{"compound": "Pm3̄m MgPd(110) on F4̄3m CdS(110)", "method": "r2SCAN+rVV10 with HSE06 band edges", "remark": "this method failed a lab check: a barrier's change between two metals on one substrate", "electron barrier [eV]": 0.0787, "hole barrier [eV]": 2.03}
{"compound": "P4/mbm V₃B₂(100) on C2/c Ba₂ZnO₃(001)", "method": "r2SCAN+rVV10 with HSE06 band edges", "remark": "this method failed a lab check: a barrier's change between two metals on one substrate", "electron barrier [eV]": 0.474, "hole barrier [eV]": 4.00}
{"compound": "Cmcm BaPd(010) on I4̄3d Sc₄C₃(100)", "method": "r2SCAN+rVV10 with HSE06 band edges", "remark": "this method failed a lab check: a barrier's change between two metals on one substrate", "electron barrier [eV]": 0.711, "hole barrier [eV]": 0.258}
{"compound": "P6₃/mmc AuSn(101̄0) on P6̄c2 BaTiSi₃O₉(0001)", "method": "r2SCAN+rVV10 with HSE06 band edges", "remark": "this method failed a lab check: a barrier's change between two metals on one substrate", "electron barrier [eV]": 1.92, "hole barrier [eV]": 3.15}
{"compound": "Fm3̄m Ag(111) on Fm3̄m Mg₂Sn(111)", "method": "r2SCAN+rVV10 with HSE06 band edges", "remark": "this method failed a lab check: a barrier's change between two metals on one substrate", "electron barrier [eV]": 0.0478, "hole barrier [eV]": -0.00672}
{"compound": "I4/mcm Ir₃Si(101) on P3₂21 SiO₂(101̄0)", "method": "r2SCAN+rVV10 with HSE06 band edges", "remark": "this method failed a lab check: a barrier's change between two metals on one substrate", "electron barrier [eV]": 4.01, "hole barrier [eV]": 3.85}
{"compound": "P4/nmm ZrSiS(001) on I4/mcm TlInTe2(100), fit 2", "method": "r2SCAN+rVV10 with HSE06 band edges", "remark": "this method failed a lab check: a barrier's change between two metals on one substrate", "electron barrier [eV]": 0.0338, "hole barrier [eV]": 0.879}
{"compound": "Pm3̄m NiAl(110) on F4̄3m GaP(110)", "method": "r2SCAN+rVV10 with HSE06 band edges", "remark": "this method failed a lab check: a barrier's change between two metals on one substrate", "electron barrier [eV]": 0.914, "hole barrier [eV]": 1.30}